DFT results

At the r2SCAN + spin-orbit coupling level, BaHfN₂ (barium hafnium nitride) (space group P4/nmm, #129) shows a undoped Seebeck coefficient (c, 900 K) of 292 μV/K.
At the r2SCAN + spin-orbit coupling level, Cl2 La3 Si3 (space group C2/m, #12) (remark: The undoped crystal's own electrons and holes change the coefficient by 10 μV/K or more up to 10²¹ per cm³ at 300 K, up to 10²¹ at 600 K and up to 10²¹ at 900 K, and the second set's often at heavier doping and lower temperature too. Those values, of which some even have their sign reversed, hang on the overlap, and on giving electrons and holes the same relaxation time. r2SCAN can close a real gap. HSE06 gives these bands no gap) shows a undoped Seebeck coefficient (300 K) of -5 μV/K, a undoped Seebeck coefficient (600 K) of -15 μV/K and a undoped Seebeck coefficient (900 K) of -26 μV/K.
At the r2SCAN + spin-orbit coupling level, SrTa₂N₄ (strontium tantalum nitride) (space group Cmcm, #63) (remark: The undoped crystal's own electrons and holes change the coefficient by 10 μV/K or more up to 10¹⁸ per cm³ at 600 K and up to 10¹⁹ at 900 K, and the second set's often at heavier doping and lower temperature too. Those values, of which some even have their sign reversed, hang on the gap, and on giving electrons and holes the same relaxation time. r2SCAN usually makes a gap too narrow. HSE06 gives these bands a gap of 1.15 eV) shows a undoped Seebeck coefficient (c, 900 K) of 35 μV/K.
At the r2SCAN + spin-orbit coupling level, SrCaZnP₂ (strontium calcium zinc phosphide) (space group Cmc2₁, #36) (remark: The undoped crystal's own electrons and holes change the coefficient by 10 μV/K or more up to 10¹⁸ per cm³ at 600 K and up to 10¹⁹ at 900 K, and the second set's often at heavier doping and lower temperature too. Those values hang on the gap, and on giving electrons and holes the same relaxation time. r2SCAN usually makes a gap too narrow. HSE06 gives these bands a gap of 0.99 eV) shows a undoped Seebeck coefficient (900 K) of 8 μV/K.
At the HSE06 + spin-orbit coupling level, ZnMoN2 (space group P63/mmc) shows a undoped Seebeck coefficient (a, 600 K) of -92 μV/K.
At the r2SCAN + spin-orbit coupling level, Ca₃SnF₂ (calcium tin fluoride) (space group Cmcm, #63) (remark: The undoped crystal's own electrons and holes change the coefficient by 10 μV/K or more up to 10¹⁸ per cm³ at 900 K, and the second set's often at heavier doping and lower temperature too. Those values hang on the gap, and on giving electrons and holes the same relaxation time. r2SCAN usually makes a gap too narrow. HSE06 gives these bands a gap of 1.39 eV) shows a undoped Seebeck coefficient (a, 600 K) of 134 μV/K and a undoped Seebeck coefficient (b, 600 K) of -251 μV/K.
According to HSE06 + spin-orbit coupling, MgPd₂PtO₆ (magnesium palladium platinum oxide) (space group Cmmm, #65) has a undoped Seebeck coefficient (300 K) of 144 μV/K, a undoped Seebeck coefficient (600 K) of 203 μV/K and a undoped Seebeck coefficient (900 K) of 172 μV/K.
According to r2SCAN + spin-orbit coupling, Ge1 O1 Sr3 (space group Pnma, #62) (remark: The undoped crystal's own electrons and holes change the coefficient by 10 μV/K or more up to 10¹⁸ per cm³ at 600 K and up to 10¹⁹ at 900 K, and the second set's often at heavier doping and lower temperature too. Those values hang on the gap, and on giving electrons and holes the same relaxation time. r2SCAN usually makes a gap too narrow. HSE06 gives these bands a gap of 0.70 eV) has a undoped Seebeck coefficient (900 K) of -14 μV/K.
At the r2SCAN + spin-orbit coupling level, As1 Bi1 Te3 (space group P2₁/m, #11) (remark: The undoped crystal's own electrons and holes change the coefficient by 10 μV/K or more up to 10¹⁸ per cm³ at 300 K, up to 10²⁰ at 600 K and up to 10²⁰ at 900 K, and the second set's often at heavier doping and lower temperature too. Those values, of which some even have their sign reversed, hang on the gap, and on giving electrons and holes the same relaxation time. r2SCAN usually makes a gap too narrow. HSE06 gives these bands a gap of 0.40 eV) shows a undoped Seebeck coefficient (third, 600 K) of -22 μV/K and a undoped Seebeck coefficient (third, 900 K) of 25 μV/K.
At the r2SCAN + spin-orbit coupling level, the Hf-Ga compound HfGa₂ (space group I4₁/amd, #141) (remark: The undoped crystal's own electrons and holes change the coefficient by 10 μV/K or more up to 10²¹ per cm³ at 300 K, up to 10²¹ at 600 K and up to 10²¹ at 900 K, and the second set's often at heavier doping and lower temperature too. Those values hang on the overlap, and on giving electrons and holes the same relaxation time. HSE06 gives these bands no gap) shows a undoped Seebeck coefficient (a, 300 K) of 5 μV/K, a undoped Seebeck coefficient (c, 300 K) of 0 μV/K and a undoped Seebeck coefficient (c, 600 K) of 0 μV/K.
According to HSE06 + spin-orbit coupling, Cu2SnO3 (space group Imm2) has a undoped Seebeck coefficient (300 K) of -13 μV/K, a undoped Seebeck coefficient (600 K) of -18 μV/K and a undoped Seebeck coefficient (900 K) of -26 μV/K.
At the HSE06 + spin-orbit coupling level, Na₂CuAs (sodium copper arsenide) (space group Cmcm, #63) shows a undoped Seebeck coefficient (a, 600 K) of 81 μV/K.